DFT results

inward diffusion of C at the Al/Sc-terminated Al3Sc(111) surface, 1.1 C atoms/nm², from its most stable site up to 2.15 Å deep to that 2.15 to 4.3 Å deep
functional: rev-vdW-DF2
remark: not checked against measurements
overall barrier (without zero-point energy): 1.98 eV
zero-point correction to the barrier: -0.03 eV
rate prefactor (300 °C): 9.1e+12 s⁻¹

outward diffusion of N at the Rh(111) surface, the most weakly bound atom of an adsorbed layer of 10.6 N atoms/nm² (6 per cell), with the others left on the surface, from its most stable site 2.15 to 4.3 Å deep to that up to 2.15 Å deep
functional: rev-vdW-DF2
remark: not checked against measurements
overall barrier (without zero-point energy): 1.16 eV
zero-point correction to the barrier: 0 eV
rate prefactor (300 °C): 5.8e+12 s⁻¹

α-AlF3(01-12) at its sixfold-coordinated site, ligand transfer F* + SiCl4 → Cl* + SiFCl3, which hands Cl to a top Al atom (originally bonded to 6 F; already with 2 Cl in place of as many F), surface unit cell of 1.92 nm²
functional: RPBE//r2SCAN+rVV10
remark: r2SCAN+rVV10 missed its lab check on barriers; other bonds change too; the ligand ends on another atom; the products lie above the transition state; the saddle covers only part of the step
overall barrier (largest rise from any state to a later one, desorption included): 1.51 eV

chlorine-terminated Si(001)-2×1 surface, in-plane strain −3.0% (positive = tensile), reaction SiH4(g) + Cl* → H* + SiH3Cl(g) (exchange with a surface group; the two bonds swap partners) at a surface Si atom, surface cell area 2.22 nm²
functional: RPBE//r2SCAN+rVV10
remark: not checked against measurements; includes a rearrangement after desorption
overall barrier (largest rise from any state to a later one, desorption included): 2.25 eV